DFT results

| Crystal | Symmetry | Case | Functional | Remark | Surface formation energy [J/m2] |
|---|---|---|---|---|---|
| Ti$_6$Ga$_2$O | #225 | (111) facet, t$_{film}$ = 9.3 Å | SG4 | doubtful: it includes the strain energy of another functional's geometry | 2.45 |
| NbWMo | #12 | (001) facet, t$_{film}$ = 9.0 Å | PET-MAD-S 1.6 (machine-learned potential) | - | 3.15 |
| Ni3Au2In2 | R-3m | (0001) surface, 20.0 Å film | HSE06 | doubtful: it includes the strain energy of another functional's geometry | 1.05 |
| chalcopyrite AgInSe2 | I-42d | (110) surface, 10.7 Å film | SCAN | doubtful: it includes the strain energy of another functional's geometry | 0.34 |